Computed values

crystal & symmetry & method & result \\
\hline
β-Cl₂Cu₅O₈Se₂ & - & DFT (r2SCAN) & conduction-band effective mass 11.00 mₑ \\
Br₈Na₃PuTl₃ & #166 & r²SCAN+U & nearest-neighbour Na–Br distance 3.00 Å; nearest-neighbour Pu–Br distance 3.02 Å; nearest-neighbour Tl–Br distance 3.34 Å \\